DFT results

formula & case & theory & remark & binding energy (positive if bound) relative to 2 free Cl atoms (charge +2 before and after) [eV] & binding energy (positive if bound) relative to 2 free Cl atoms (Fermi level at the VBM of amorphous InGaZnO4) [eV] \\
\hline
O vacancy with 2 added Cl atoms near the amorphous Al2O3/amorphous InGaZnO4 interface & 0.6 Å into the a-Al2O3 from interface 1 & HSE06 & one site in one model; a lower structure may be missing; its depth differs with its charge; not checked against measurements & 0.47 & 0.47 \\